DFT-HSE06 run on Mg3ZnO4 (Imm2), (100) surface, 3.5 Å film finished: surface energy = 1.16 J/m^2
DFT-HSE06 run on β-NOTa (P2₁/c), P_N center, doped with 12.5% phosphorus finished: unit-cell parameter a = 5.060 Å, unit cell dimension b = 5.110 Å, c-axis lattice parameter = 5.308 Å, average distance from the impurity site to the 4 nearest atoms = 2.355 Å, ΔV_atom/V_atom = 5.829 %
DFT (LDA) run on As₂CsKP (Fmmm), S_As center, 1 out of 12 (remark: doubtful: the moment doesn't fit the electron count, so bands are partly filled on this k-mesh) finished: total magnetization of the cell = 0.521 Bohr magnetons, largest atomic spin magnetic moment = 0.097 Bohr magnetons
DFT-HSE06 run on Sb₂Sc₃Te, (010)-oriented film, ~12 Å thick ({110} of the parent cubic lattice), outermost Sb replaced by As finished: work function = 3.68 eV
DFT-r2SCAN run on V2NiAu (P4/mmm), neutral V-on-Au antisite, 32-atom cell finished: average outward movement of the atoms coordinating the defect site = -0.037 Å, largest displacement magnitude among host-lattice atoms = 0.046 Å
DFT-PBEsol run on Cu2Fe2Co2Sn3Ge (Pmm2) finished: magnetic moment = 0.25 Bohr magnetons per atom
r2SCAN+rVV10 run on Ga₆NP₅ (P3m1), V_Ga× center (site 3 of 6), cell size N_atoms = 48 (remark: doubtful: the moment doesn't fit the electron count, so bands are partly filled on this k-mesh) finished: total magnetization of the cell = 1.141 Bohr magnetons, largest atomic spin magnetic moment = 0.388 Bohr magnetons
PET-OMat-S (machine-learned potential) run on Ag₂AuS₂ (I4/mmm), Se_S center, 1 out of 10 (remark: doubtful: it includes the strain energy of another functional's geometry) finished: energy of substitution = -0.01 eV
DFT-r2SCAN run on Au₂BaSn₂ (P4/nmm), (1 0 0)-oriented surface, 9.5 Å thick finished: DOS near EF (about ±0.2 eV) = 0.518 states/eV per atom
DFT-r2SCAN run on Sr6RhPt (P-31c), Ag substituting for Pt, 1 in 4 finished: DOS near EF (about ±0.4 eV) = 0.619 states/eV per atom
optB88-vdW run on Ag₆MgY (C2/m) (remark: doubtful: it includes the strain energy of another functional's geometry) finished: enthalpy of formation = -0.22 eV atom⁻¹
DFT (LDA) run on ordered Hf₀.₄Zr₀.₆Se₂ (P-1), As_Se center (site 3 of 5), 1 out of 20 (remark: doubtful: it includes the strain energy of another functional's geometry) finished: energy of substitution = 1.81 eV
DFT-r2SCAN run on CrMoCN (P-3m1), (11-20) surface, 6.9 Å film (remark: doubtful) finished: work function = 4.17 eV
optB88-vdW run on Sc14HfTi (Amm2), neutral Sc vacancy (site 1 of 7), 32-atom cell finished: DOS near EF (about ±0.4 eV) = 1.686 states/eV per atom
HSE06+D3(BJ) run on In₄SSe₂Te (Pm), Pb_In center (site 4 of 8), 1 out of 16 finished: theoretical HOMO-LUMO gap = 0.000 eV
PET-OMat-S (machine-learned potential) run on GeNi₃ (Pmmn) finished: enthalpy of formation = -0.24 eV atom⁻¹ [expt.: GeNi3 (Pm-3m): formation enthalpy -117 kJ/mol]
DFT-PBEsol run on C₃GeSi₄ (Pm), V_Ge× center (site 2 of 2), supercell size: 32 atoms, reference: pure elements finished: formation enthalpy = 0.02 eV
DFT-HSE06 run on cadmium selenide (CdSe) (P4₂/mnm) (remark: doubtful: the k-mesh, or the interpolation on it, may be too coarse) finished: reflectance R at λ = 589 nm = 20.19 %, n(589 nm) = 2.589, k at 589 nm = 0.309 [expt.: CdSe (P63mc): refractive index 2.6]
DFT (LDA) run on AlGaIn₄N₆ (P3), V_N× center (next to 1 Ga and 3 In), supercell size: 36 atoms, reference: pure elements (remark: doubtful: it includes the strain energy of another functional's geometry) finished: formation enthalpy = 2.15 eV
DFT-PBEsol run on FeMn₃ (I4/mmm), (1 0 0)-oriented surface, 7.0 Å thick (remark: doubtful) finished: theoretical energy gap = 0.00 eV
HISS run on SrCa3Y2O6 (Cm) finished: V/N = 14.1 Å3/atom
DFT-r2SCAN run on Be₂MgP₂ (P-3m1), (11-20)-oriented surface, 5.4 Å thick finished: VBM depth below vacuum = 5.18 eV
DFT-HSE06 run on NTaW (P4/nmm), Nb_Ta center, 1 out of 8 finished: DOS near EF (about ±0.4 eV) = 0.209 states/eV per atom
PBEsol+DMFT run on NbSn3S8 (P2/m) finished: largest screened d-shell local moment in the paramagnetic phase = 0.234 Bohr magnetons, max. instantaneous d moment = 1.659 Bohr magnetons, ratio of the quasiparticle effective mass to the band mass = 1.164
DFT (LDA) run on Ba₃Ge₂Mg (Ibam), (0 1 0)-oriented surface, 7.7 Å thick finished: work function = 2.22 eV
DFT-PBEsol run on potassium manganese chloride (KMnCl₃) (P4/mbm) (remark: not the ground state) finished: magnetic moment = 1.00 Bohr magnetons per atom
r2SCAN+D3(BJ)+SOC run on MoNbW₆ (P4/mmm), Mo_W× center (site 3 of 3), supercell size: 32 atoms, reference: pure elements finished: formation enthalpy = -0.03 eV
rev-vdW-DF2 run on Si₈Ta₂TiV (C2), v_Ta× center, cell size N_atoms = 36 finished: DOS near EF (about ±0.4 eV) = 0.415 states/eV per atom
DFT-r2SCAN run on ordered In₀.₅Al₀.₅P (Cm) finished: unit-cell parameter a = 17.54 Å, unit cell dimension b = 4.018 Å, c-axis lattice parameter = 8.042 Å
DFT-PBEsol run on Y2RuF2 (I4/mmm), (100) surface, 7.0 Å film (remark: doubtful) finished: work function = 3.41 eV
DFT-PBEsol run on In₃O₂Sr₉ (P-3), Pb_In center (site 1 of 2), 1 out of 9 finished: energy of substitution = -0.80 eV
DFT-r2SCAN run on Cr₂NbSe₆ (C2/m), atomically thin sheet, 1-layer finished: DOS near EF (about ±0.2 eV) = 0.350 states/eV per atom, spin polarization ratio near the Fermi energy = 54.34 %, largest atomic spin magnetic moment = 2.837 Bohr magnetons